DFT results

DFT-r2SCAN run on MnFe₂Au in Pmm2, no. 25 (remark: not the ground state) finished: density of states within about 0.2 eV of the Fermi level = 0.543 states/eV per atom, mean Fermi velocity = 4.703 10⁵ m/s, spin polarisation near the Fermi level = -44.76 %, largest spin moment on one atom = 3.782 μB